Calculated properties

| Formula | Symmetry | Theory | Result |
|---|---|---|---|
| K₂NaMgBr₅ | Cmc2₁, orthorhombic | r²SCAN+rVV10 | mean Bader charge on potassium atoms 0.85 e; mean Bader charge on sodium atoms 0.87 e; mean Bader charge on magnesium atoms 1.70 e; mean Bader charge on bromine atoms -0.85 e |
| TlSO3Cl | R-3m | DFT (r2SCAN) | mean Bader charge on thallium atoms 0.89 e; mean Bader charge on sulfur atoms 3.59 e; mean Bader charge on chlorine atoms -0.40 e; mean Bader charge on oxygen atoms -1.36 e |
| Cu₂CdGeTe₃Se | Cm, monoclinic | r²SCAN+rVV10 | mean Bader charge on copper atoms 0.26 e; mean Bader charge on cadmium atoms 0.63 e; mean Bader charge on germanium atoms 0.55 e; mean Bader charge on tellurium atoms -0.35 e; mean Bader charge on selenium atoms -0.65 e |
| Sr₂CaRh₂ | Immm, orthorhombic | DFT (r2SCAN) | mean Bader charge on strontium atoms 1.21 e; mean Bader charge on calcium atoms 1.17 e; mean Bader charge on rhodium atoms -1.79 e |
| K4NpPu3S8 | R-3m | r²SCAN+rVV10 | mean Bader charge on potassium atoms 0.80 e; mean Bader charge on neptunium atoms 1.89 e; mean Bader charge on plutonium atoms 1.81 e; mean Bader charge on sulfur atoms -1.32 e |
| Ho₄Co₃Ga₁₆ | P4/mmm, tetragonal | DFT (r2SCAN) | mean Bader charge on holmium atoms 1.43 e; mean Bader charge on cobalt atoms -0.54 e; mean Bader charge on gallium atoms -0.26 e |
| MgIn₂SnBr₆ | R3, rhombohedral | r²SCAN+rVV10 | mean Bader charge on magnesium atoms 1.71 e; mean Bader charge on indium atoms 0.76 e; mean Bader charge on tin atoms 1.23 e; mean Bader charge on bromine atoms -0.74 e |
| MgHf(SO₄)₃ | R3c, rhombohedral | DFT (r2SCAN) | mean Bader charge on magnesium atoms 1.81 e; mean Bader charge on hafnium atoms 2.86 e; mean Bader charge on sulfur atoms 4.17 e; mean Bader charge on oxygen atoms -1.43 e |
| Fr₂LiCeI₆ | Fm3̄m, cubic | r²SCAN+U | mean Bader charge on francium atoms 0.87 e; mean Bader charge on lithium atoms 0.92 e; mean Bader charge on cerium atoms 1.85 e; mean Bader charge on iodine atoms -0.75 e |
| La₂AlSi₃ | Imm2, orthorhombic | DFT (r2SCAN) | mean Bader charge on lanthanum atoms 1.38 e; mean Bader charge on aluminum atoms 0.99 e; mean Bader charge on silicon atoms -1.25 e |
| Zr₅NiSb₃ | P6₃/mcm, hexagonal | DFT (r2SCAN) | mean Bader charge on zirconium atoms 1.21 e; mean Bader charge on nickel atoms -1.35 e; mean Bader charge on antimony atoms -1.56 e |
| CaLa6Zn5 | Cmmm | DFT (r2SCAN) | mean Bader charge on calcium atoms 1.02 e; mean Bader charge on lanthanum atoms 0.96 e; mean Bader charge on zinc atoms -1.35 e |
| Nb₃SeI₄Br₃ | P3m1, trigonal | r²SCAN+rVV10 | mean Bader charge on niobium atoms 1.39 e; mean Bader charge on selenium atoms -0.72 e; mean Bader charge on iodine atoms -0.47 e; mean Bader charge on bromine atoms -0.52 e |
| Rb₈O₅ | C2/m, monoclinic | r²SCAN+rVV10 | mean Bader charge on rubidium atoms 0.78 e; mean Bader charge on oxygen atoms -1.24 e |
| Ca₅Mg₂ | R3̄m, rhombohedral | DFT (r2SCAN) | mean Bader charge on calcium atoms 0.98 e; mean Bader charge on magnesium atoms -2.44 e |
| SrCuZrS₃ | Cmcm, orthorhombic | DFT (r2SCAN) | mean Bader charge on strontium atoms 1.52 e; mean Bader charge on copper atoms 0.41 e; mean Bader charge on zirconium atoms 1.91 e; mean Bader charge on sulfur atoms -1.28 e |
| CoRhSb₂ | Pmma, orthorhombic | DFT (r2SCAN) | mean Bader charge on cobalt atoms -0.10 e; mean Bader charge on rhodium atoms -0.51 e; mean Bader charge on antimony atoms 0.30 e |
| Ag3Ga5 | Pmm2 | DFT (r2SCAN) | mean Bader charge on silver atoms -0.12 e; mean Bader charge on gallium atoms 0.07 e |
| BaPdNpTe₃ | P2₁/m, monoclinic | r²SCAN+rVV10 | mean Bader charge on barium atoms 1.39 e; mean Bader charge on palladium atoms -0.25 e; mean Bader charge on neptunium atoms 1.65 e; mean Bader charge on tellurium atoms -0.93 e |
| ZrTe5 | Cm | r²SCAN+rVV10 | mean Bader charge on zirconium atoms 1.69 e; mean Bader charge on tellurium atoms -0.34 e |
| Ba₄Ag | P4/nbm, tetragonal | DFT (r2SCAN) | mean Bader charge on barium atoms 0.41 e; mean Bader charge on silver atoms -1.63 e |
| Sc₆CuAu₅ | Cmmm, orthorhombic | DFT (r2SCAN) | mean Bader charge on scandium atoms 1.63 e; mean Bader charge on copper atoms -1.04 e; mean Bader charge on gold atoms -1.75 e |
| rhombohedral LaGaO3 | R-3c | DFT (r2SCAN) | mean Bader charge on lanthanum atoms 2.15 e; mean Bader charge on gallium atoms 2.00 e; mean Bader charge on oxygen atoms -1.39 e |
| Y₃Pd₂Ag | Cmmm, orthorhombic | DFT (r2SCAN) | mean Bader charge on yttrium atoms 1.63 e; mean Bader charge on palladium atoms -1.75 e; mean Bader charge on silver atoms -1.41 e |
| SrAlSn₃ | C2/m, monoclinic | DFT (r2SCAN) | mean Bader charge on strontium atoms 1.37 e; mean Bader charge on aluminum atoms 0.37 e; mean Bader charge on tin atoms -0.58 e |
| Sr₂NiPt | Amm2, orthorhombic | DFT (r2SCAN) | mean Bader charge on strontium atoms 1.28 e; mean Bader charge on nickel atoms -0.85 e; mean Bader charge on platinum atoms -1.71 e |
| La₂Cu₇Al₁₂ | P3̄, trigonal | DFT (r2SCAN) | mean Bader charge on lanthanum atoms 1.40 e; mean Bader charge on copper atoms -2.41 e; mean Bader charge on aluminum atoms 1.17 e |
| BaAu₂InS₄ | I222, orthorhombic | r²SCAN+rVV10 | mean Bader charge on barium atoms 1.52 e; mean Bader charge on gold atoms 0.20 e; mean Bader charge on indium atoms 1.33 e; mean Bader charge on sulfur atoms -0.81 e |
| NaAg₂CeCl₈ | P2/m, monoclinic | r²SCAN+rVV10 | mean Bader charge on sodium atoms 0.88 e; mean Bader charge on silver atoms 0.78 e; mean Bader charge on cerium atoms 2.20 e; mean Bader charge on chlorine atoms -0.58 e |
| AuCl | I4₁/amd, tetragonal | r²SCAN+rVV10 | mean Bader charge on gold atoms 0.33 e; mean Bader charge on chlorine atoms -0.33 e |
| Ca10InNb5O24 | P1 | DFT (r2SCAN) | mean Bader charge on calcium atoms 1.60 e; mean Bader charge on indium atoms 1.96 e; mean Bader charge on niobium atoms 2.83 e; mean Bader charge on oxygen atoms -1.34 e |
| Mg₁₂IrIn₆ | R3̄, rhombohedral | DFT (r2SCAN) | mean Bader charge on magnesium atoms 1.29 e; mean Bader charge on iridium atoms -3.32 e; mean Bader charge on indium atoms -2.03 e |